Simulation summary

Ti2Pd3 [Cmcm] was studied in r²SCAN, where its mean coefficient of linear thermal expansion at 100 K equals 8.6 10⁻⁶/K, its mean coefficient of linear thermal expansion at 200 K equals 11.1 10⁻⁶/K, its mean coefficient of linear thermal expansion at 300 K equals 11.7 10⁻⁶/K, its mean coefficient of linear thermal expansion at 400 K equals 12.0 10⁻⁶/K and its mean coefficient of linear thermal expansion at 500 K equals 12.1 10⁻⁶/K.
In experiments on BAs (F-43m), the linear thermal expansion coefficient is 3.85 10⁻⁶/K (cubic, X-ray diffraction). Within r²SCAN, c-BAs is found to have a mean coefficient of linear thermal expansion at 100 K of 1.0 10⁻⁶/K, a mean coefficient of linear thermal expansion at 200 K of 2.8 10⁻⁶/K, a mean coefficient of linear thermal expansion at 300 K of 4.3 10⁻⁶/K, a mean coefficient of linear thermal expansion at 400 K of 5.2 10⁻⁶/K, a mean coefficient of linear thermal expansion at 500 K of 5.7 10⁻⁶/K and a mean coefficient of linear thermal expansion at 700 K of 6.3 10⁻⁶/K.
LaMn2Ge2 [I4/mmm] was studied in r²SCAN, where its mean coefficient of linear thermal expansion at 100 K equals 9.0 10⁻⁶/K, its mean coefficient of linear thermal expansion at 200 K equals 12.1 10⁻⁶/K, its mean coefficient of linear thermal expansion at 300 K equals 12.9 10⁻⁶/K, its mean coefficient of linear thermal expansion at 400 K equals 13.2 10⁻⁶/K, its mean coefficient of linear thermal expansion at 500 K equals 13.3 10⁻⁶/K and its mean coefficient of linear thermal expansion at 700 K equals 13.4 10⁻⁶/K.
Within r²SCAN+rVV10, Zn4TeSe3 [P-43m] is found to have a mean coefficient of linear thermal expansion at 1000 K of 8.4 10⁻⁶/K and a mean coefficient of linear thermal expansion at 1300 K of 8.4 10⁻⁶/K.